{"formula": "Cu4In3AlO8", "sg": "P2/m, #10", "case": "uniaxially strained by +0.5% along [001]", "xc": "revTPSS", "calculated direct band gap [eV]": 0.565}
{"formula": "Cd2Zn2S3Se", "sg": "P3m1, #156", "xc": "PET-OMAD-S (machine-learned potential)", "stiffness matrix element C44 [GPa]": 19.21}
{"formula": "Li2Tl3VF9", "sg": "Pmc21", "xc": "PBE+U", "lattice parameter a [Å]": 7.440, "lattice constant b [Å]": 11.27, "c-axis length [Å]": 6.013}
{"formula": "Cu2In2Se3S", "sg": "C2, #5", "case": "under uniaxial strain of +1.6% in the [010] direction, other dimensions fixed", "xc": "DFT-PBE", "mean nearest-neighbor separation [Å]": 2.429, "minimum distance from Cu to its nearest neighbors [Å]": 2.302, "maximum first-shell bond length around copper [Å]": 2.475}
{"formula": "Sn3SiGe4", "sg": "Cm, #8", "case": "uniaxially strained by -2.25% along [010]", "xc": "DFT-PBEsol", "maximum first-shell bond length around germanium [Å]": 2.650, "mean strain normal to the load axis [%]": 0.638}
{"formula": "VSnSe4", "sg": "P2/m, #10", "case": "under uniaxial strain of +3.6% in the [001] direction, other dimensions fixed", "xc": "PBE+D3(BJ)", "calculated bandgap energy [eV]": 0.00}
{"formula": "Sn3GeSe4", "sg": "Pm, #6", "case": "(001) plane strained biaxially by -1%", "xc": "r2SCAN+rVV10", "remark": "doubtful", "effective mass of electrons [m0]": 0.25}
{"formula": "La2RuAlO6", "sg": "R-3, #148", "xc": "DFT-PBEsol", "magnetization M [μB/atom]": 0.10}
{"formula": "Ir2PdNiSi4", "sg": "Pm", "xc": "DFT-PBEsol", "⟨d⟩ from the Ir site to its 10 NNs [Å]": 2.605}
{"formula": "Zn5S4Se", "sg": "R3m", "case": "+2% uniaxial strain along [0001]", "xc": "Stillinger-Weber (force field)", "cell volume per atom [Å^3/atom]": 20.6}
{"formula": "YAlGaN3", "sg": "P3m1, #156", "case": "in the YScGaN3 lattice", "xc": "DFT-PBE", "orientationally averaged effective hole mass (harmonic average) [m0]": 0.490}
{"formula": "BeTe", "sg": "F-43m, #216", "xc": "DFT-PBE", "lattice parameter a [Å]": 5.664, "ρ [g/cm3]": 4.995, "mean nearest-neighbor separation [Å]": 2.452, "shortest distance between beryllium and a neighbouring atom [Å]": 2.452, "observed": "a = 5.626 Å (sphalerite, 298 K), density 5.09 g/cm³ (zincblende, calculated density)"}